## TiTa2NbS8 [P2/m, monoclinic], under +3.6% shear between [100] and [001]
r²SCAN+D3(BJ) results
mean distance to the nearest neighbour: 2.447 Å
shortest distance from Nb to its first shell of neighbours: 2.477 Å
longest distance from Nb to its first shell of neighbours: 2.477 Å

## Ag2CuAl [P4/mmm, tetragonal], lattice fixed to that of Ni2CuAl
GGA-PBEsol results
mean distance to the nearest neighbour: 2.477 Å
mean distance from the Ag site to its 12 nearest neighbours: 2.510 Å